Simulation summary

NbS2H [R3m], sheet, 4 layers | DFT-LDA | cleavage energy 0.30 J/m²
Zr$_{4}$NiZn$_{3}$ [No. 123] | SCAN+rVV10 | D(E) averaged from about 0.2 eV below to about 0.2 eV above E$_{F}$ 0.803 states/eV per atom
LiPbBr$_{3}$ [No. 11], Cu replacing Pb, 1 in every 6 substituted | r2SCAN meta-GGA | total spin moment per cell 1 Bohr magnetons | maximum local spin moment 0.513 Bohr magnetons
BiSb$_{2}$GaSe$_{6}$, neutral Sb monovacancy (5-fold site) in a sheet, 20 atoms/cell | HSEsol (remark: doubtful) | ionization potential (IP) 6.04 eV
Sc$_{2}$Ni$_{6}$Si, (0001) film, about 11 Å thick, orientation given in the ordered crystal's axes, with platinum in place of the outermost nickel | DFT (PBEsol) | calculated bandgap 0.00 eV
ZrNiAuAl [No. 164] | SOGGA (remark: doubtful: it includes the strain energy of another functional's geometry) | formation enthalpy -0.62 eV atom⁻¹
Sc$_{2}$GaAl$_{2}$N$_{5}$ [No. 160], Cd replacing Al (site 2 of 2), 1 in every 8 substituted | DFT (PBEsol) | substitution energy 5.71 eV
Ru3FeGa2 [P4/mmm], Ge substituting for Ga, 1 in 8 | DFT (PBEsol) | substitution energy 0.01 eV